DFT results

According to LAK, Ca2HfZrSb3P in Pm has a density of electronic states g(E) within roughly 0.4 eV on either side of the Fermi level of 0.207 states/eV per atom.
According to hybrid DFT (HSE06), ordered MnAl1.5In0.5 in #69 has a density of electronic states g(E) within roughly 0.4 eV on either side of the Fermi level of 0.385 states/eV per atom, a spin polarisation near the Fermi level of -11.29 % and a max. atomic spin moment m_s of 3.777 Bohr magnetons.
According to DFT (r2SCAN), Ti2CoN in #63 has a density of electronic states g(E) within roughly 0.4 eV on either side of the Fermi level of 0.785 states/eV per atom and an ω_max(Γ) of the simulation cell of 584.4 1/cm.
According to DFT (r2SCAN), ordered Zr0.5Ti0.5Ni3 in #65 has a density of electronic states g(E) within roughly 0.4 eV on either side of the Fermi level of 0.877 states/eV per atom, an ω_max(Γ) of the simulation cell of 263.4 1/cm and a ΔE_mix vs. I4/mmm TiNi3 and I4/mmm ZrNi3 of 15.07 meV/atom.
At the DFT (PBEsol) level, Hg2Sn2Bi3As in C2 shows a density of electronic states g(E) within roughly 0.4 eV on either side of the Fermi level of 0.216 states/eV per atom.
According to rVV10, Sn2ZrTiS4Se4 in #12 has a density of electronic states g(E) within roughly 0.4 eV on either side of the Fermi level of 0.323 states/eV per atom.
At the DFT (PBEsol) level, TiAl2 in #194 (in the unit cell of ScAl2) (remark: doubtful: the average over energy may be far from the value at the Fermi level itself, and can even change the other way) shows a density of electronic states g(E) within roughly 0.4 eV on either side of the Fermi level of 0.594 states/eV per atom.
According to DFT (r2SCAN), Ba2GaTe4 in #11 has a density of electronic states g(E) within roughly 0.4 eV on either side of the Fermi level of 0.081 states/eV per atom and an ω_max(Γ) of the simulation cell of 219.7 1/cm.
At the TM level, Ti3GaN in #127 shows a density of electronic states g(E) within roughly 0.4 eV on either side of the Fermi level of 0.796 states/eV per atom.
According to hybrid DFT (HSE06), CaF2-type CoSi2 (remark: doubtful) has a density of electronic states g(E) within roughly 0.4 eV on either side of the Fermi level of 0.222 states/eV per atom.
At the SG4 level, Nb2Ni3RhAl6 in #107 (under 10 GPa) shows a density of electronic states g(E) within roughly 0.4 eV on either side of the Fermi level of 0.455 states/eV per atom.
At the DFT (LDA) level, Pd3CoAg2 in #123 shows a density of electronic states g(E) within roughly 0.4 eV on either side of the Fermi level of 0.824 states/eV per atom, a spin polarisation near the Fermi level of -51.95 % and a max. atomic spin moment m_s of 1.964 Bohr magnetons.
At the hybrid DFT (HSE06) level, TiNb5N6 in #189 shows a density of electronic states g(E) within roughly 0.4 eV on either side of the Fermi level of 0.233 states/eV per atom.
According to DFT (LDA), Ca3Pb6BiSb2 in C2/m has a density of electronic states g(E) within roughly 0.4 eV on either side of the Fermi level of 0.526 states/eV per atom.
According to hybrid DFT (HSE06), Ba4Zn3AgGe4 in I-42m has a density of electronic states g(E) within roughly 0.4 eV on either side of the Fermi level of 0.289 states/eV per atom.
At the r2SCAN+SOC level, La3YSc2Se3S3 in #8 shows a density of electronic states g(E) within roughly 0.4 eV on either side of the Fermi level of 0.472 states/eV per atom.
At the DFT (r2SCAN) level, Co2Al2GaSi in Imma shows a density of electronic states g(E) within roughly 0.4 eV on either side of the Fermi level of 0.416 states/eV per atom, a spin polarisation near the Fermi level of 17.84 % and a max. atomic spin moment m_s of 0.159 Bohr magnetons.
At the DFT (LDA) level, CaLa2CoNi in #6 shows a density of electronic states g(E) within roughly 0.4 eV on either side of the Fermi level of 1.044 states/eV per atom.
At the DFT (PBEsol) level, TiV3C4 in #25 shows a density of electronic states g(E) within roughly 0.4 eV on either side of the Fermi level of 0.615 states/eV per atom, a G_Hill of 64.71 GPa, a polycrystalline Young's modulus (Hill) of 176.0 GPa, an ω_max(Γ) of the simulation cell of 708.7 1/cm, a Voigt-Reuss-Hill Poisson ratio ν_VRH of 0.360 and a v_L (polycrystal) of 8.123 km s⁻¹.
At the DFT (r2SCAN) level, ZnPt2Si2 in #12 shows a density of electronic states g(E) within roughly 0.4 eV on either side of the Fermi level of 0.250 states/eV per atom.
According to DFT (PBEsol), Ti2Ni5Pd in C222 (remark: doubtful: it relaxed to a cell whose proportions differ from the given one's by over 8%) has a density of electronic states g(E) within roughly 0.4 eV on either side of the Fermi level of 0.952 states/eV per atom, a G_Hill of 88.70 GPa, a polycrystalline Young's modulus (Hill) of 233.2 GPa, an ω_max(Γ) of the simulation cell of 281.2 1/cm, a ΔE_mix vs. I4/mmm TiPd3 and I4/mmm TiNi3 of 26.04 meV/atom and a Voigt-Reuss-Hill Poisson ratio ν_VRH of 0.315.
At the DFT (LDA) level, ordered GeAs0.5P0.5 in #109 shows a density of electronic states g(E) within roughly 0.4 eV on either side of the Fermi level of 0.247 states/eV per atom, a ΔE_mix vs. I4mm GeP and I4mm GeAs of 13.7 meV/atom and an ω_max(Γ) of the simulation cell of 320.7 1/cm.
According to DFT (r2SCAN), Ta3MoAu2 in #38 has a density of electronic states g(E) within roughly 0.4 eV on either side of the Fermi level of 0.597 states/eV per atom and an ω_max(Γ) of the simulation cell of 201.4 1/cm.
At the TM level, A15 Nb3Si shows a density of electronic states g(E) within roughly 0.4 eV on either side of the Fermi level of 1.082 states/eV per atom.
At the hybrid DFT (HSE06) level, Ta4Ni5Ir3 in #12 shows a density of electronic states g(E) within roughly 0.4 eV on either side of the Fermi level of 0.573 states/eV per atom and a ΔE_mix vs. Cmmm TaIr2 and Cmmm TaNi2 of 10.91 meV/atom.
At the PBEsol+SOC level, Y2FeZnC in #123 shows a density of electronic states g(E) within roughly 0.4 eV on either side of the Fermi level of 0.487 states/eV per atom.
At the vdW-DF3-opt2 level, NbRh in #10 shows a density of electronic states g(E) within roughly 0.4 eV on either side of the Fermi level of 0.981 states/eV per atom.
At the DFT (r2SCAN) level, Ba3Rh6Zn2Cd in C2/m shows a density of electronic states g(E) within roughly 0.4 eV on either side of the Fermi level of 0.682 states/eV per atom, an ω_max(Γ) of the simulation cell of 231.5 1/cm and a ΔE_mix vs. R-3m BaRh2Zn and R-3m BaRh2Cd of 8.316 meV/atom.
At the DFT (PBEsol) level, Rh6CuNiAl4 in #139 (under biaxial strain of -0.75% in the (100) plane) shows a density of electronic states g(E) within roughly 0.4 eV on either side of the Fermi level of 0.701 states/eV per atom, a spin polarisation near the Fermi level of -25.68 %, a max. atomic spin moment m_s of 0.897 Bohr magnetons, an elastic strain energy of 1.925 meV/atom and a mean biaxial stress (tension positive) of -3.207 GPa.
At the r2SCAN+rVV10 level, ScZrCo2 in #65 shows a density of electronic states g(E) within roughly 0.4 eV on either side of the Fermi level of 0.418 states/eV per atom, a spin polarisation near the Fermi level of 45.85 % and a max. atomic spin moment m_s of 1.281 Bohr magnetons.
According to DFT (PBEsol), NbW4Mo in #2 has a density of electronic states g(E) within roughly 0.4 eV on either side of the Fermi level of 0.430 states/eV per atom.
At the r2SCAN+rVV10 level, ScHf4 in I4/m shows a density of electronic states g(E) within roughly 0.4 eV on either side of the Fermi level of 1.323 states/eV per atom.